r²SCAN run on TiV2Mn [Immm] finished: density of states within about 0.4 eV of the Fermi energy = 0.978 states/eV per atom
r2SCAN+SOC run on monoclinic CrLi3Mo2O6 [#12] (remark: not the ground state; doubtful) finished: density of states within about 0.4 eV of the Fermi energy = 0.096 states/eV per atom, maximum spin magnetic moment on a single atom = 2.370 μ_B, largest single-atom μ_orb (magnitude) = 0.022 μ_B
DFT-LDA run on monoclinic CrV4W [#10] finished: density of states within about 0.4 eV of the Fermi energy = 1.191 states/eV per atom
optB86b-vdW run on Sr4InGa5Si2 [Imm2], on the lattice of Ba4InGa5Si2 finished: density of states within about 0.4 eV of the Fermi energy = 0.406 states/eV per atom
HSE run on tetragonal CaInLa2O [#123] finished: density of states within about 0.4 eV of the Fermi energy = 0.415 states/eV per atom
r²SCAN run on Cd3Ga3Bi3SeS2 [Cm] finished: density of states within about 0.4 eV of the Fermi energy = 0.045 states/eV per atom
HSE run on hexagonal Al2Sc [#194] finished: density of states within about 0.4 eV of the Fermi energy = 0.468 states/eV per atom
GGA-PBEsol run on orthorhombic As3SScY3 [#38] finished: density of states within about 0.4 eV of the Fermi energy = 0.239 states/eV per atom, G_Hill = 58.62 GPa, E_Hill = 143.8 GPa, maximum phonon frequency at Γ (simulation cell) = 278.4 cm-1, mixing energy relative to Sc4As3S and Y4As3S in the Cmmm structure = 23.15 meV/atom, ν (Hill average) = 0.227
r²SCAN run on Ag2In4Ni2Bi3Sb [C2] finished: density of states within about 0.4 eV of the Fermi energy = 0.452 states/eV per atom
WC run on Ta3Ag2Au [C2/m] finished: density of states within about 0.4 eV of the Fermi energy = 0.838 states/eV per atom
optPBE-vdW run on trigonal C3HfTi2 [#164], at 10 GPa finished: density of states within about 0.4 eV of the Fermi energy = 0.139 states/eV per atom
DFT-LDA run on cubic AuPd2 [#225] finished: density of states within about 0.4 eV of the Fermi energy = 1.801 states/eV per atom